Calculated properties

amorphous In-Ga oxide (In:Ga = 1:2), Ga atom (bonded to 4 O at 1.80 to 1.88 Å), defect-free, quenched sample 8 by r2SCAN (remark: such values missed their lab check; a learned potential made the glass) -> quadrupole coupling C_Q of ⁷¹Ga 21.9 MHz, field-gradient asymmetry η 0.43
fluorinated (-111) face of monoclinic-phase HfO2 carrying 18.3 fluorine atoms per square nanometer, Hf atom (bonded to 4 I, and to 2 F of the surface) of intact adsorbed HfI4, coverage 0.76 per nm² by PBEsol ΔSCF on r²SCAN+rVV10 geometries (remark: its lab check passed, but had no case like this; the surface is metastable, as it has a lower form; at best metastable, as a reacted form is lower; a bond of the surface opens; less sure for a transition metal in a compound) -> core-level Hf 4f7/2 binding-energy shift (relative to the substrate's own line) -0.68 eV
bare Co(0001) surface, C atom (bonded to H, 2 C and Ru; one of 4 alike) of intact adsorbed tricarbonyl(1,3-cyclohexadiene)ruthenium, coverage 1.19 per nm² by RPBE ΔSCF on r²SCAN+rVV10 geometries (remark: not checked against measurements) -> core-level C 1s binding-energy shift (relative to C bonded to H, 2 C and Ru in gaseous Ru(chd)(CO)3, a mean over 4 such atoms, after adding the adsorbate-free surface's work function) -1.61 eV
amorphous In-Ga oxide (In:Ga = 1:1), O atom (bonded to 2 In and 1 Ga; 3.41 Å from the defect) at an O vacancy holding one H (charge +1; as H on metal; the missing O was bonded to 3 In and 1 Ga; nearest metals In at 2.0 Å, In at 2.1 Å, Ga at 2.4 Å, In at 2.6 Å and In at 3.8 Å) by LAK on r²SCAN geometries (remark: such values missed their lab check; a learned potential made the glass) -> quadrupole coupling C_Q of ¹⁷O 4.59 MHz
gaseous MoCl3(OtBu), name: (tert-butoxo)trichloromolybdenum by G0W0@ωB97X-D3(BJ)//ωB97X-D3(BJ) (remark: not checked against measurements) -> binding energy of occupied level 1 (counted from the highest, with levels of like energy grouped) 8.5 eV, binding energy of occupied level 2 (counted from the highest, with levels of like energy grouped) 11.1 eV, binding energy of occupied level 3 (counted from the highest, with levels of like energy grouped) 11.3 eV, binding energy of occupied level 4 (counted from the highest, with levels of like energy grouped) 11.4 eV, binding energy of occupied level 5 (counted from the highest, with levels of like energy grouped) 11.5 eV, binding energy of occupied level 6 (counted from the highest, with levels of like energy grouped) 11.9 eV
bare cubic TaN(100), distorted, surface Ta atom (bonded to 5 N, and to F of the adsorbate; 0.5 Å below the adsorbate-free surface's top heavy atom; one of 2 alike) beside reacted CF2 (split into C (on N and Ta) and 2 × F (on Ta)), coverage 0.65 per nm² by r²SCAN+rVV10 (remark: the thin slab distorts; the surface is metastable, as it has a lower form; other products may be lower) -> shortest bond length Ta-N 2.16 Å, longest bond length Ta-N 2.29 Å, bond length Ta-F (to the adsorbate) 1.91 Å
an O vacancy near the interface of amorphous ZrO2 on amorphous Al2O3, 1.8 Å into the amorphous ZrO2 from interface 1 by HISS (remark: one site in one model; the glass itself may hold the carrier; the same calculation in HSE06 missed its lab check) -> transition level above valence band of amorphous ZrO2 (+1/0) 5.28 eV
a single Co adatom on Pt(111) with a quarter monolayer of N by PBEsol (remark: the same calculation in r2SCAN+rVV10 missed its lab check on metal adatoms; the added element's arrangement is assumed) -> adsorption energy from the free atom (negative if bound) -4.337 eV
atomic hydrogen incorporated interstitially just below the (100)-oriented Mo surface, the most weakly bound atom of an adsorbed layer of 15.1 H atoms/nm² (12 per cell), with the others left on the surface, most stable site 2.15 to 4.3 Å deep by rev-vdW-DF2 (remark: this method missed its lab check on pure metals) -> energy relative to H on the surface 1.14 eV
non-crystalline In–Ga–Zn oxide with [In]:[Ga]:[Zn] = 2:1:3, In atom (bonded to 5 O at 2.08 to 2.21 Å), defect-free, quenched sample 7 by HSE06 on r²SCAN geometries (remark: such values missed their lab check, which had only other elements; a learned potential made the glass) -> quadrupole coupling C_Q of ¹¹⁵In 226 MHz
Mg/Ge co-doped rocksalt AlN with 25% Mg and 25% Ge on the cation sites, stress-free, one quasi-random Al24Mg12Ge12N48 cell by r²SCAN+rVV10 -> volume per cation site 17.61 Å³
4H-SiC (P63mc), interstitial Rh, 4H polytype, charge 0, spin 1/2, about C1 symmetry, nucleus: Si with 3 C at 1.84 to 1.99 Å and 1 Rh at 2.14 Å, 2.66 Å from the atom with the most spin by HSE06 -> net spin on the atom (in its Voronoi cell) 0.022 electrons, net s spin on the atom (in its PAW sphere) 0.002 electrons, net p spin on the atom (in its PAW sphere) 0.007 electrons, net d spin on the atom (in its PAW sphere) -0.001 electrons
clean Ge(111) 2×2 surface with Ge adatoms, neutral Sb atom on Ge's site, 1.66 nm² cell by rev-vdW-DF2//r²SCAN+rVV10 (remark: r2SCAN+rVV10 missed its lab check; its electronic state is in doubt) -> segregation energy from the sixth atomic layer to the second atomic layer (negative if favourable) -0.57 eV
interstitial hydrogen in amorphous indium gallium zinc oxide (In:Ga:Zn = 3:2:1), mean over samples by HSE06 + transition-state theory with r²SCAN prefactors (remark: a learned potential made the glass; the activation energy is too high, to judge by measurements) -> log10 of the defect's diffusivity in cm²/s (at 100 °C, Fermi level at the conduction band minimum, with trapping at charge -1) -17.0
bare Si0.5Ge0.5(100), with buckled dimers (p(2×2)), one impact of a neutral 50 eV Ar atom, incident at 75° from the normal, on a line that passes 1.37 Å from Ge 1.4 Å below the top and 1.78 Å from Si 0.9 Å below the top, slab at 0 K by r²SCAN molecular dynamics (remark: one trajectory, not a mean) -> greatest depth of the Ar (below the host's highest atom, negative above it) 0.25 Å, closest approach of the projectile to any Ge atom 1.91 Å, closest approach of the projectile to any Si atom 2.55 Å, greatest recoil energy of any of the slab's Si atoms 0.13 eV, greatest recoil energy of any of the slab's Ge atoms 0.98 eV
MoO2Cl2* → MoO2Cl* + Cl* on the Si-terminated tetragonal MoSi2(112) surface with 6.5 CH3/nm² preadsorbed, 1.24 nm² cell by rev-vdW-DF2 (remark: this method missed its lab check on clean surfaces' barriers; the layer has a lower arrangement that the search missed; the surface itself rearranges; the layer rearranges into a higher form than its reference, and a lower one may exist; may include a further rebuilding of the surface) -> energy of the transition state relative to the gas-phase reactant -2.28 eV, energy of the transition state less that on the clean surface, both relative to the gas 0.49 eV
zirconium nitride (ZrN) (Fm-3m), Ar bound to the N vacancy, Ar next to 6 Zr and 12 N by RPBE on rescaled r²SCAN geometries (remark: not checked against measurements; the small cell strains the interstitial, raising its energy) -> binding energy of interstitial Ar to the vacancy (positive if they attract, without zero-point energy) 4.11 eV, binding energy of interstitial Ar to the vacancy (positive if they attract, with zero-point energy from r2SCAN) 4.12 eV
a-GaZnO (Ga:Zn = 1:1), Zn atom (bonded to 3 O; to 4 O without the defect; 1.61 Å from the defect) at an O vacancy (charge 0; the missing O was bonded to 1 Ga and 3 Zn; nearest metals Zn at 1.5 Å, Zn at 1.6 Å, Zn at 1.9 Å, Ga at 1.9 Å and Zn at 3.7 Å) by LAK on r²SCAN geometries (remark: such values missed their lab check; a learned potential made the glass) -> quadrupole coupling C_Q of ⁶⁷Zn -17.1 MHz
Fe_6 on bare Si(100)-p(2×2) with tilted (buckled) dimers, lowest form found, unreacted with the surface by r²SCAN+rVV10 (remark: this method missed its lab check; an atom lies within the surface; the lowest form lies wholly beneath the top layer; the intact adatom is only metastable; a larger cell may hold a lower, longer shape; its magnetic state differs between methods; the flat form isn't level) -> binding energy per atom against isolated adatoms (positive if bound) 0.45 eV
zinc selenide (ZnSe) (F-43m), in tension along [111], other stresses relaxed by r2SCAN -> volume change (at 13.6% tensile strain) 9.2 %, volume change (at 15% tensile strain) 10.7 %, volume change (at 17.5% tensile strain) 13.9 %
zinc-blende GaP (F-43m), N on P's site next to Si on Ga's site, charge -1, Cs symmetry, local vibrational mode: the 3rd highest of 8, in a phonon gap by r2SCAN (remark: its lab check passed, but had no case like this) -> harmonic wavenumber 319 cm-1, harmonic wavenumber (64-site cell, one k-point) 320 cm-1, harmonic wavenumber (³⁰Si in place of ²⁸Si at the defect's Si) 317 cm-1, harmonic wavenumber (¹⁵N in place of ¹⁴N at the defect's N) 318 cm-1
indium phosphide (InP), vacancy-P pair (v_In–P_In), charge -1, Cs symmetry, local vibrational mode: the 8th highest of 10 found about its light atoms, mostly of atoms other than the defect's P, in a phonon gap by r2SCAN (remark: further local modes may be missing) -> share of the mode's kinetic energy (on a P 2.29 Å from the defect's P, the higher in share of 2 such) 0.31, share of the mode's kinetic energy (on a P 2.29 Å from the defect's P, the lower in share of 2 such) 0.30, share of the mode's kinetic energy (on a P 2.28 Å from the defect's P) 0.08, share of the mode's kinetic energy (on a nearby P) 0.07
amorphous In-Ga-Zn oxide (In:Ga:Zn = 2:1:2), Zn atom (bonded to 4 O and 1 H; to 4 O without the defect; 1.93 Å from the defect) at an O vacancy holding one H (charge -1; as H on metal; the missing O was bonded to 1 In, 1 Ga and 1 Zn; nearest metals Ga at 1.8 Å, Zn at 1.9 Å, Zn at 2.5 Å, In at 2.7 Å and Ga at 3.6 Å) by r2SCAN (remark: not checked against measurements; a learned potential made the glass; it may ionize in a larger cell; metals trap two of the electrons, and in HSE06 such forms are almost never as stable as charge +1; without the cell's charged background, about 0.2 eV higher per unit of positive charge; with the core hole its sign may differ) -> initial-state Zn 1s binding-energy shift (relative to its element's mean in the defect-free film) 0.39 eV, initial-state Zn 1s binding-energy shift (relative to the same atom without the defect) -0.34 eV
Sn-doped monoclinic Hf0.5Zr0.5O2 (P21/c) with 6.25% of cation sites substituted, clamped to the polar phase's (111) plane at -2% biaxial strain, in its own lowest orientation, one quasi-random Hf15Zr15Sn2O64 cell by r²SCAN+rVV10 (remark: the monoclinic phase is strongly distorted) -> effective coordination number of Sn 5.8, mean bond length of Sn 2.063 Å, effective coordination number of Hf 6.4, mean bond length of Hf 2.110 Å, effective coordination number of Zr 6.3, mean bond length of Zr 2.120 Å